Calculated properties

Cu3Zn (Pm-3m) / DFT-r2SCAN / total magnetic moment per atom 0.0 μ_B/atom